Na on Ga's site in wurtzite GaN (P63mc) (charge -1, spin 1/2, about Cs symmetry, nucleus: Ga with 4 N at 1.93 to 1.95 Å, 1.95 Å from the atom with the most spin) was studied in DD-PBE0 on HSE06 geometries, where its ⁶⁹Ga quadrupole coupling constant equals 16.3 MHz and its spin density integrated over the atom's Voronoi cell equals -0.004 electrons.